Simulation summary

crystal & space group & case & theory & remark & result \\
\hline
RbBrF2 & R-3m & (11-20) surface, 6.8 Å film & HSE12s & - & calculated band-gap energy 4.88 eV \\
IrIn2 & Fm-3m & - & PET-OMat-S (machine-learned potential) & - & vL (polycrystal) 3.454 km/s; polycrystalline transverse sound velocity 1.331 km/s; θD from elastic constants 160.2 K \\
intermetallic YPt5Al2 & I4/mmm & (100) face, 6.1 Å thick film & r²SCAN & doubtful & mean density of states in a window of roughly ±0.2 eV centred on EF 0.316 states/eV per atom \\
niobium chromium nitride (NbCrN) & P4/nmm & (110) face, 10.6 Å thick film & LDA & - & work function φ 4.10 eV \\
Ta2WMo2 & Fmm2 & neutral Mo vacancy (8-fold site), 35-atom cell & HSE06 & - & mean density of states in a window of roughly ±0.4 eV centred on EF 0.569 states/eV per atom \\
sodium ruthenium lead oxide (NaRuPb2O6) & P21/c & (001) face, 8.1 Å thick film & PBEsol+DMFT & - & largest long-lived d-shell local moment in the paramagnetic state 0.790 μB; maximum short-time (τ = 0) d-shell moment 1.732 μB \\
Mg2Zn3S4O & C2 & - & r2SCANh & - & enthalpy of mixing ΔH_mix from the C2 end members Mg2Zn3O5 and Mg2Zn3S5 24.24 meV atom⁻¹ \\
intermetallic In4Au3SnBi & P3m1 & Zn replacing In (ZnIn) (site 4 of 4), sublattice concentration 1/16 & rev-vdW-DF2 & - & mean density of states in a window of roughly ±0.4 eV centred on EF 0.371 states/eV per atom \\
Rb2NaNbOF5 & I4mm & neutral missing Rb atom (VRb), 30-atom host supercell, chemical potentials taken from the elemental phases & WC & doubtful: it includes the strain energy of another functional's geometry & defect formation enthalpy ΔHf 1.22 eV \\
TiIr2Ga & I4/mmm & - & PBEsol & - & bulk modulus B0 255 GPa \\
cobalt palladium selenide (CoPd3Se6) & R-3 & - & r²SCAN & - & cell parameter a 6.372 angstrom; lattice parameter c 16.80 angstrom; ρ_calc 7.184 g cm⁻³; average nearest-neighbor distance 2.445 angstrom; average distance between Pd and its 7 nearest neighbours 2.617 angstrom \\
intermetallic CaAu2In2 & - & (100) film, film thickness ~9 Å, plane indexed on the ordered lattice, Sn replacing the outermost In atoms & HSE06 & - & work function φ 4.13 eV \\
lithium nickel silicide (LiNi2Si) & Fm-3m & - & PBEsol & - & atomic volume 10.3 Å^3/atom \\
intermetallic YAu2 & I4/mmm & (001) face, 13.4 Å thick film & r²SCAN & - & surface energy 1.34 J m-2 \\
intermetallic Au2AgAl & P4/mmm & - & r²SCAN & - & ΔEf -0.25 eV per atom \\
intermetallic BaIrRhCu & R3m & (11-20) face, 8.7 Å thick film & r²SCAN & - & total magnetic moment per atom 0.25 μB/atom \\